According to Boltzmann equation in r²SCAN, with Sn's mass set to 27, La₂Sn₂O₇ pyrochlore (temperature: 300, grain: 20, mass of: Sn, mass: 27.0) has a κl,avg (300 K, BTE, r2SCAN, mass of one element modified) of 7.17 W/m·K, a phonon thermal conductivity κph in the highest-κ direction at 300 K, from the Boltzmann equation with r2SCAN and a modified mass for one element of 7.17 W/m·K, a smallest principal component of the lattice thermal conductivity tensor at 300 K from the Boltzmann transport equation with r²SCAN and a modified mass for one element of 7.17 W/m·K, a r2SCAN-BTE phonon thermal conductivity anisotropy factor (highest/lowest direction) at 300 K after changing the atomic mass of one element of 1.00, a mean phonon thermal conductivity of the isotopically pure crystal at 300 K from the Boltzmann transport equation in r2SCAN, with the mass of one element altered of 7.20 W/m·K and an average phonon linewidth-to-frequency ratio at 300 K from the r2SCAN Boltzmann transport equation with the mass of one element modified of 2.0 %.
At the r²SCAN+rVV10 level, lanthanum cobalt hydride (LaCoH₅) (space group Immm) shows a volume per atom of 9 Å^3/atom.
At the r²SCAN+rVV10, from the optical spectrum level, intermetallic RbK₂Hg₃ (space group Cmcm) shows a ħω_p (Drude) of 3.61 eV.
According to r²SCAN+rVV10, MgP4 (space group P21/c) has an εs of 12.
At the hybrid DFT (HSE06) level, cesium lithium zirconium telluride (Cs₂Li₂ZrTe₄) (space group C2/m) shows a calculated minimum vertical gap between the valence and conduction bands of 1.00 eV.
According to r²SCAN+rVV10, BaSbH (space group P4/nmm) has a density of 4.97 g/cm³, an energy of cohesion of 3.14 eV per atom and an electronic DOS g(EF) of 0.168 per eV per atom.
At the hybrid DFT (HSE06) level, barium bismuth magnesium oxide (BaBi₂MgO₆) (space group R3) shows a calculated minimum vertical gap between the valence and conduction bands of 3.30 eV, a density of 7.88 g/cm³ and an energy above the lowest-energy combination of other phases of 32 meV/atom.
At the DFT (r2SCAN) level, TlPbTeI (space group Cmc2₁) shows an optical dielectric constant of 11.60.
At the r²SCAN+D4 level, LiSi2As3 (space group Cc) shows a conduction-band density of states effective mass of 0.71 m0, a minimum energy separation to the next conduction band for states near the CBM of 0.63 eV, a lightest principal electron mass of 0.15 m0, an effective electron mass mn* in the direction of largest mass of 1.04 m0, an energy separation to the next conduction band at the CBM of 0.78 eV and a hole density-of-states effective mass of 0.68 m0.
At the G₀W₀@r²SCAN (with r²SCAN's spin-orbit coupling added) level, Pb2MoO5 (space group C2/m) shows a calculated minimum direct band gap (G0W0+SOC) of 4.71 eV and a calculated minimum direct gap minus fundamental gap from G0W0 with spin-orbit coupling of 0.25 eV.
At the DFT (r2SCAN) level, ScZrCN (space group P4/mmm) shows a lowest principal value of ρe-ph at 300 K from the r2SCAN functional of 14.24 μΩ-cm, a r2SCAN electrical resistivity anisotropy ratio (max/min) of 1.49, an electrical resistivity due to phonon scattering at 77 K, calculated with Ziman's formula and the r2SCAN functional of 0.73 μΩ-cm, a temperature coefficient of the phonon-limited resistivity at 300 K of 0.51 % per K, a τ_Drude (300 K, r2SCAN) of 42.1 fs and a r2SCAN plasma frequency of 2.70 eV.
According to DFT (r2SCAN), TiMo5P2 (space group I222) has a ΔEf of -0.5 eV per atom.
At the r²SCAN+rVV10 level, LiCu4As (space group Cmcm) shows an energy above the lowest-energy combination of other phases of 30 meV/atom and an electronic DOS g(EF) of 0.34 per eV per atom.
At the hybrid DFT (HSE06) level, Cs₂PbCl₂F₂ (space group I4/mmm) shows a calculated minimum vertical gap between the valence and conduction bands of 4.36 eV.
According to DFT (r2SCAN), technetium hydride (Tc₄H₃) (space group Fd3̄m) has a density of 10.25 g/cm³, an energy of cohesion of 4.50 eV per atom and an electronic DOS g(EF) of 0.648 per eV per atom.
According to r²SCAN+rVV10, KAuS2 (space group P4/mbm) has a density of 5.19 g/cm³, an energy above the lowest-energy combination of other phases of -35 meV/atom and an energy of cohesion of 3.41 eV per atom.
According to PBEsol with the coupling to phonons, C14 ScRu₂ has an electronic heat capacity coefficient γel of 13.82 mJ/(mol K²).
According to r²SCAN+D4, Ge₂Cl (space group P3̄m1) has a calculated band gap Eg of an isolated single layer of 0.65 eV.
At the DFT (r2SCAN) level, intermetallic Hf₃Zr₃TcBi₂ (space group P6̄2m) shows a density of 10.94 g/cm³, an energy of cohesion of 5.57 eV per atom and an electronic DOS g(EF) of 0.844 per eV per atom.
At the DFT (r2SCAN) level, nickel platinum germanide (Ni₂PtGe) (space group I4/mcm) shows a calculated band gap of 0.0 eV.
According to DFT (r2SCAN), intermetallic BaIn₂Ga₂ (space group I4/mmm) has a ΔEf of -0.5 eV per atom.
At the hybrid DFT (HSE06) level, Li₂SiN₂ (space group I4̄2d) shows a calculated band gap of 5.8 eV.
At the r²SCAN+D4 level, bismuth gallium telluride (BiGa₂Te₂) (space group P3̄m1) shows a ΔEf of -0.3 eV per atom.
According to DFT (r2SCAN), CsTaF6 (space group Iba2) (no spin) has a calculated minimum vertical gap between the valence and conduction bands of 7.24 eV.